First-principles data

According to ωB97M-V//ωB97X-D3(BJ), the pre-reaction complex of the gas-phase ligand exchange AlH(CH3)2 + Al(C2H5)3 → AlH(C2H5)(CH3) + Al(C2H5)2(CH3) (singlet) (remark: not checked against measurements) has a ΔH(298 K) relative to separated reactants of -115.8 kJ mol⁻¹.

According to HSE06 ΔSCF on r2SCAN geometries, an O atom (neighbours Ga at 1.83 Å (which has 4 O), Zn at 1.91 Å (3 O), In at 2.14 Å (6 O)) in amorphous InGaZnO4 of low density (5.24 g/cm³) (defect-free, quenched sample 3) (remark: not checked against measurements; a learned potential made the glass) has a ΔBE(O 1s) relative to the O mean in the defect-free film of 0.12 eV.

At the r2SCAN meta-GGA level, lead substituting for silicon (Pb(Si)) in low quartz (SiO2) shows a lead Bader net charge at a total defect charge of 0 of 2.21 e, a lead Bader net charge at a total defect charge of -1 of 1.76 e and a lead Bader net charge at a total defect charge of -2 of 1.40 e.

According to r2SCAN meta-GGA, the (111) intrinsic stacking fault in a random fcc Cu0.917Ti0.083 alloy (without segregation) (remark: this method missed its lab check; a lower, probably false magnetic state was set aside; this method probably overstates the magnetism) has a fault energy of 33.6 mJ/m².

At the PBEsol on rescaled r2SCAN geometries level, a freestanding 0.94-nm-diameter nanowire oriented along the [10-10] direction of Ru (space group P63/mmc, No. 194) (24 atoms per repeat) (remark: not checked against measurements) shows a per-atom excess energy E_exc vs. bulk (0 K) of 1.302 eV/atom and a surface excess energy based on nominal area at 0 K of 3.66 J/m2.

According to HSE06 on r2SCAN geometries, an O atom (bonded to 2 In and 2 Zn at 1.94 to 2.32 Å) (the higher in coupling of 2 such) in a-InGaZnO (In:Ga:Zn = 2:1:3) (defect-free, quenched sample 2) (remark: such values missed their lab check; a learned potential made the glass) has a NQCC C_Q for ¹⁷O of -1.39 MHz.

At the transition-state theory on rev-vdW-DF2//r2SCAN+rVV10 level, the reaction MoO2Cl2 → MoO2Cl* + Cl* at a full inhibitor layer of ethanol (bound by EtOH + OH* → C2H5O* + H2O; 5.9 per nm²) on amorphous HfO2 with 6.7 OH per nm² (1.19 nm² cell, gas at 10 Pa) (remark: not checked against measurements; one patch of a glass that a learned potential made; the product can fall back, so it assumes a further step that takes 1 s; with estimated vibrations) shows a lg(r_net / s⁻¹) per site, competing pathways excluded, T = 250 °C of -21.4, a lg(r_net / s⁻¹) per site, competing pathways excluded, T = 400 °C of -19.7 and a lg(r_net / s⁻¹) per site, competing pathways excluded, T = 550 °C of -18.6.

At the detailed balance with unit sticking on rev-vdW-DF2 level, IrF3 adsorbed on Ir(111) (remark: this method missed its lab check on binding energies) shows a log10(k_des/s⁻¹) at 200 °C of -26.1, a log10(k_des/s⁻¹) at 300 °C of -18.4 and a log10(k_des/s⁻¹) at 400 °C of -13.0.